## amorphous SiO2 with 4.1 OH per nm², carrying the product of Ru(chd)(CO)3 → Ru(chd)(CO)2* + CO, reaction Ru(chd)(CO)2* + H2 → Ru(chd)(CO)2(H2) (which leaves the surface), supercell area 1.45 nm², p_gas = 10 Pa
transition-state theory on r2SCAN+rVV10 results
remark: not checked against measurements; a higher saddle may lie on the way; one patch of a glass that a learned potential made; the precursor's own reaction is doubtful; the slab has a lower form
log10 of the net rate per site in s⁻¹, ignoring competing reactions (150 °C): 1.7
log10 of the net rate per site in s⁻¹, ignoring competing reactions (250 °C): 2.2
log10 of the net rate per site in s⁻¹, ignoring competing reactions (350 °C): 2.6
log10 of the net rate per site in s⁻¹, ignoring competing reactions (450 °C): 2.9

## Mo (110), bare, reaction MoO2Cl2 → MoOCl2* + O* at a full inhibitor layer of ethanol (bound by EtOH → C2H5O* + ½ H2; 5.9 per nm²), supercell area 1.54 nm², p_gas = 10 Pa
transition-state theory on r2SCAN+rVV10 results
remark: not checked against measurements; from a constrained structure, not a true saddle; the adsorbed precursor is ionized, so this holds only at about one per cell; the inhibitors move aside, over an unknown barrier; the rate leaves out the wait in a deeper state, so may be far too fast; the top may be a constrained point on the way into the layer; with estimated vibrations
log10 of the net rate per site in s⁻¹, ignoring competing reactions (250 °C): 4.2
log10 of the net rate per site in s⁻¹, ignoring competing reactions (400 °C): 4.1
log10 of the net rate per site in s⁻¹, ignoring competing reactions (550 °C): 3.9

## bare TiN(100), reaction [C4H9S]* + ZrCl4 → Cl* + [C4H9S]ZrCl3 at a full inhibitor layer of butanethiol (bound by BuSH → C4H9S* + ½ H2; 5.6 per nm²), 1.78 nm² cell, gas at 10 Pa
transition-state theory on rev-vdW-DF2//r2SCAN+rVV10 results
remark: not checked against measurements; from a constrained structure, not a true saddle; in the adsorbed product the ligand only bridges to the surface; other bonds change too; the reference layer relaxed to a lower form; the top may be a constrained point on the way into the layer; with estimated vibrations
log10 of the net rate per site in s⁻¹, ignoring competing reactions (150 °C): -32.8
log10 of the net rate per site in s⁻¹, ignoring competing reactions (250 °C): -26.6
log10 of the net rate per site in s⁻¹, ignoring competing reactions (350 °C): -22.3

## amorphous HfO2 with 6.7 OH per nm², reaction [C5H9O2]* + Hf(NMe2)4 → NMe2* + [C5H9O2]Hf(NMe2)3* (Hf(NMe2)4 = tetrakis(dimethylamido)hafnium) at a full inhibitor layer of pivalic acid (bound by tBuCOOH + OH* → C5H9O2* + H2O; 3.3 per nm²), less one molecule per cell,, 1.19 nm² cell, gas at 10 Pa
transition-state theory on HSE06-D3(BJ)//r2SCAN+rVV10 results
remark: not checked against measurements; from a constrained structure, not a true saddle; in the adsorbed product the ligand only bridges to the surface; one patch of a glass that a learned potential made; the product can fall back, so it assumes a further step that takes 1 s; with estimated vibrations
log10 of the net rate per site in s⁻¹, ignoring competing reactions (150 °C): -16.3
log10 of the net rate per site in s⁻¹, ignoring competing reactions (250 °C): -17.2
log10 of the net rate per site in s⁻¹, ignoring competing reactions (350 °C): -17.8

## W (110), bare, reaction MeSH → CH3S* + H* (by C-H scission; MeSH = methanethiol), supercell area 1.13 nm², p_gas = 10 Pa
transition-state theory on optB88-vdW//r2SCAN+rVV10 results
remark: r2SCAN+rVV10 missed its lab check on sticking probabilities; assumes that the H is carried off; with estimated vibrations
log10 of the net rate per site in s⁻¹, ignoring competing reactions (150 °C): 4.1
log10 of the net rate per site in s⁻¹, ignoring competing reactions (250 °C): 4.5
log10 of the net rate per site in s⁻¹, ignoring competing reactions (350 °C): 4.5
log10 of the net rate per site in s⁻¹, ignoring competing reactions (450 °C): 4.4

## H/Si0.5Ge0.5(100)-(2×1) (two H per dimer, one on each atom), reaction Si-H* + SiH3Me → Si-SiH2Me* + H2 (SiH3Me = methylsilane), supercell area 1.22 nm², p_gas = 10 Pa
transition-state theory on rev-vdW-DF2//r2SCAN+rVV10 results
remark: this method missed its lab check on sticking probabilities; one random arrangement of the alloy; other bonds change too; with estimated vibrations
log10 of the net rate per site in s⁻¹, ignoring competing reactions (150 °C): -20.5
log10 of the net rate per site in s⁻¹, ignoring competing reactions (250 °C): -16.3
log10 of the net rate per site in s⁻¹, ignoring competing reactions (350 °C): -13.5
log10 of the net rate per site in s⁻¹, ignoring competing reactions (450 °C): -11.4

## Cu (111), bare, reaction thiophene → C4H4S* (with its ring open), supercell area 0.88 nm², p_gas = 10 Pa
transition-state theory on rev-vdW-DF2//r2SCAN+rVV10 results
remark: this method missed its lab check on sticking probabilities; the product can fall back, so it assumes a further step that takes 1 s
log10 of the net rate per site in s⁻¹, ignoring competing reactions (150 °C): -9.5
log10 of the net rate per site in s⁻¹, ignoring competing reactions (250 °C): -10.3
log10 of the net rate per site in s⁻¹, ignoring competing reactions (350 °C): -10.8
log10 of the net rate per site in s⁻¹, ignoring competing reactions (450 °C): -11.1

## Si(100)-(2×1) with two H per dimer, one on each dimer atom, reaction TiI4 → TiI3* + I* (opening one of the surface's Si-Si bonds), supercell area 1.18 nm², p_gas = 10 Pa
transition-state theory on optB88-vdW//r2SCAN+rVV10 results
remark: r2SCAN+rVV10 missed its lab check on sticking probabilities; the product can fall back, so it assumes a further step that takes 1 s; with estimated vibrations
log10 of the net rate per site in s⁻¹, ignoring competing reactions (150 °C): -19.1
log10 of the net rate per site in s⁻¹, ignoring competing reactions (250 °C): -18.2
log10 of the net rate per site in s⁻¹, ignoring competing reactions (350 °C): -17.6
log10 of the net rate per site in s⁻¹, ignoring competing reactions (450 °C): -17.1

## bare Co(0001), reaction Hf(NMe2)4 → Hf(NMe2)3* + NMe2* (Hf(NMe2)4 = tetrakis(dimethylamido)hafnium) at a full inhibitor layer of aniline (bound by aniline → C6H6N* + ½ H2; 2.0 per nm²), less one molecule per cell,, 1.47 nm² cell, gas at 10 Pa
transition-state theory on r2SCAN+rVV10 results
remark: not checked against measurements; from a constrained structure, not a true saddle; the product can fall back, so it assumes a further step that takes 1 s; the top may be a constrained point on the way into the layer; with estimated vibrations
log10 of the net rate per site in s⁻¹, ignoring competing reactions (150 °C): 3.9
log10 of the net rate per site in s⁻¹, ignoring competing reactions (250 °C): -0.1
log10 of the net rate per site in s⁻¹, ignoring competing reactions (350 °C): -3.1

## disordered RuO2/Ru(0001) with 3.8 OH nm⁻², a stand-in for ruthenium's native oxide, reaction [C6H6N]* + Ru(tmm)(CO)3 → [C6H6N]Ru(tmm)(CO)2* + CO (Ru(tmm)(CO)3 = tricarbonyl(trimethylenemethane)ruthenium) at a full inhibitor layer of aniline (bound by aniline + OH* → C6H6N* + H2O; 3.8 per nm²), supercell area 1.57 nm², p_gas = 10 Pa
transition-state theory on r2SCAN+rVV10 results
remark: not checked against measurements; from a constrained structure, not a true saddle; one patch of a glass that a learned potential made; the final products' energy is unknown; with estimated vibrations
log10 of the net rate per site in s⁻¹, ignoring competing reactions (150 °C): -36.4
log10 of the net rate per site in s⁻¹, ignoring competing reactions (250 °C): -29.7
log10 of the net rate per site in s⁻¹, ignoring competing reactions (350 °C): -25.1

## Ru (0001), bare, reaction Hf(NMe2)4 → Hf(NMe2)3* + NMe2* (Hf(NMe2)4 = tetrakis(dimethylamido)hafnium) at a full inhibitor layer of hexamethyldisilazane (bound by SiMe3(NHSiMe3) → Si2C6H18N* + ½ H2; 1.9 per nm²), supercell area 1.57 nm², p_gas = 10 Pa
transition-state theory on r2SCAN+rVV10 results
remark: not checked against measurements; an unconfirmed saddle; the inhibitors move aside, over an unknown barrier; the product can fall back, so it assumes a further step that takes 1 s; with estimated vibrations
log10 of the net rate per site in s⁻¹, ignoring competing reactions (150 °C): -18.9
log10 of the net rate per site in s⁻¹, ignoring competing reactions (250 °C): -19.1
log10 of the net rate per site in s⁻¹, ignoring competing reactions (350 °C): -19.2

## amorphous TiO2 with 4.1 OH per nm², reaction Mo(MeCp)(CO)2(NO) → Mo(CO)2(NO)* + MeCp* (Mo(MeCp)(CO)2(NO) = dicarbonyl(methylcyclopentadienyl)(nitrosyl)molybdenum), 1.46 nm² cell, gas at 10 Pa
transition-state theory on rev-vdW-DF2//r2SCAN+rVV10 results
remark: this method missed its lab check on sticking probabilities; a lower path may exist; one patch of a glass that a learned potential made; the product can fall back, so it assumes a further step that takes 1 s; the saddle may be that of another motion; with estimated vibrations
log10 of the net rate per site in s⁻¹, ignoring competing reactions (150 °C): -13.8
log10 of the net rate per site in s⁻¹, ignoring competing reactions (250 °C): -13.9
log10 of the net rate per site in s⁻¹, ignoring competing reactions (350 °C): -14.0
log10 of the net rate per site in s⁻¹, ignoring competing reactions (450 °C): -14.0